- shorted metal-ferroelectric-metal structure of Pca2_1 HfO2(111) with Ru(0001) as top and bottom electrodes, 6 cation planes thick, hcp Ru strained to fit the film, abrupt single-domain model, polarization counted from cubic fluorite, with 1/2 O removed and 1/2 F added for each outermost cation at its top interface, polarized away from the top interface, at the interface that the polarization points toward: r2SCAN+rVV10 (remark: not checked against measurements) areal number density of film O to electrode Ru contacts 6.7 per nm², shortest distance from a film oxygen atom to an electrode ruthenium atom 2.04 Å, average length of interfacial contacts between O atoms of the film and Ru atoms of the electrode 2.10 Å, areal number density of film Hf to electrode Ru contacts 31.2 per nm², shortest distance from a film hafnium atom to an electrode ruthenium atom 2.95 Å, average length of interfacial contacts between Hf atoms of the film and Ru atoms of the electrode 3.34 Å
- rutile GeO2 [P42/mnm], Pd on the Ge site, charge -1, spin 1/2, about C2h symmetry, nucleus: Ge with 6 O at 1.80 to 1.92 Å, 3.47 Å from the atom with the most spin, mean of 4 alike: hybrid DFT (HSE06) (remark: the isotropic part lacks core polarization) germanium-73 hyperfine tensor eigenvalue closest to zero -6.54 MHz, ⁷³Ge principal hyperfine coupling constant of intermediate magnitude -6.56 MHz, ⁷³Ge A-tensor eigenvalue of largest magnitude -7.68 MHz
- clean (111) surface of Cu2O following HCl adsorption to a coverage of 4.8 molecules/nm², 1.24 nm² cell: r2SCAN+rVV10 (remark: a rebuilt layer, which a real surface needn't reach) mean Bader charge of added H bonded to 1 O 0.63 e, mean H-O bond length for added hydrogen bonded to 1 O 0.998 Å
- wurtzite ZnO with Al on 4.17% of the cation sites and compensating vacancies on 2.08% of the cation sites, stress-free, one quasi-random Zn45Al2O48 cell, lowest unconstrained path found for polarization reversal in 48 formula units: HSE06 on r2SCAN+rVV10 geometries theoretical bandgap (at the transition state) 2.58 eV
- β-Si3N4(0001) with 6.0 NH2 and 6.0 NH per nm², band of the Si-N stretch of NH2 bonded to Si (mixed with the motion of the slab's own bonds; 7 modes per cell) at the reacting site before the step N-H* + MoF6 → N-MoF5* + HF, 1.5 nm² cell: DFT-PBEsol (remark: such values missed their lab check in r2SCAN+rVV10; other bonds also changed, which the equation doesn't show) intensity-weighted ⟨ν̃_harm⟩ 822 cm-1
- GaN, Mn–vacancy complex (Mn_Ga–V_Ga), in its lowest form at each charge: DFT (r2SCAN) (remark: the spin is unsure; not checked against measurements) (-1/0) CTL above the VBM 1.02 eV, dε(0/-1)/dP, referenced to the VBM -1 meV/GPa, pressure derivative of the (0/-1) level depth below the conduction-band minimum 37 meV/GPa
- HfO2(001) (monoclinic, aminated, 3.8 bridging NH2 + 3.8 bridging OH per nm²), O atom (bonded to N of the surface) of reacted O3 (split into HO2 (with H from the slab, on Hf) and H2NO (with NH2 from the slab, with no bond to the surface)), coverage 0.95 per nm²: r2SCAN+rVV10 (remark: the surface is metastable, as it has a lower form; other products may be lower) O–N bond length to the surface 1.22 Å, height above the topmost non-hydrogen atom of the adsorbate-free surface 2.5 Å
- amorphous ZrO2 on an amorphous Al2O3 substrate, O vacancy (charge +2; 5.6 Å into the amorphous ZrO2 from the interface; nearest its centre are O at 1.7 Å, Zr at 2.5 Å and O at 2.6 Å) in a stack: PBEsol on HSE06 geometries (remark: atoms' shifts narrowly missed their lab check; one small model of the interface; includes a wider rearrangement of the stack) defect-induced O 1s BE shift in the initial-state approximation (one atom, 2.9 Å from the defect center) 0.25 eV, defect-induced O 1s BE shift in the initial-state approximation (one atom, 3.1 Å from the defect center) 0.09 eV, defect-induced Zr 3d BE shift in the initial-state approximation (one atom, 3.2 Å from the defect center) 0.26 eV, defect-induced O 1s BE shift in the initial-state approximation (one atom, 3.3 Å from the defect center) 0.30 eV, defect-induced O 1s BE shift in the initial-state approximation (one atom, 3.4 Å from the defect center) 0.16 eV, defect-induced O 1s BE shift in the initial-state approximation (one atom, 3.5 Å from the defect center) 0.13 eV
- one P atom on free-standing monolayer 1H-MoS2 with two S vacancies, one in each face and as close as they can be, where it lands: r2SCAN+rVV10 highest harmonic vibrational frequency of the guest (sheet fixed) 363 cm-1, 2nd highest harmonic vibrational frequency of the guest (sheet fixed) 360 cm-1, ω_harm of the guest (3rd highest mode, frozen sheet) 350 cm-1
- hydrogen-passivated silicon (111) surface, reaction GeH3(g) + H* → GeH4(g) (abstraction by a radical) at a surface Si atom, 1.15 nm² cell: RPBE//r2SCAN+rVV10 (remark: r2SCAN+rVV10 missed its lab check on barriers; a barrierless path may exist) E_a from the adsorbed state -0.09 eV, ΔE_TS with reactants at infinite separation as reference 0.07 eV, backward barrier, largest climb from a minimum to a saddle 0.24 eV, E_a,overall incl. desorption (largest energy increase from any state to a later one) 0.16 eV
- CuAu-type InGaAs2, Si–vacancy complex (Si_Ga–V_In), In and Ga in alternate (001) planes (the real alloy is mostly random), charge 0, C1 symmetry, local vibrational mode: the 3rd highest of 3: DFT (r2SCAN) proportion of the vibrational mode's kinetic energy localised on the silicon of the defect 0.82, KE(As)/KE(mode) for As at 2.42 Å from defect Si (higher ratio of 2 such atoms) 0.07, squared amplitude of the normalised mass-weighted eigenvector on one As atom at a distance of 2.43 Å from the defect Si 0.05, fraction of the mode's kinetic energy on an As atom 2.42 Å from the defect's Si (smaller fraction of 2 such atoms) 0.03, tilt of the defect Si atom's oscillation direction away from the c-axis 79 deg
- isolated AlN(0001) slab of 7 cation planes built from the P6_3mc wurtzite phase, 2×2 cell, with 3 × (OH⁻ added on the positive face and H⁺ added on the negative face), doped with 1 Y for Al per 33 Å² cell, dopants in the middle layers: r2SCAN+rVV10 (remark: not checked against measurements) layer-resolved mean bond-vector change on doping, cation layer 7 from the positive polar surface 0.01 Å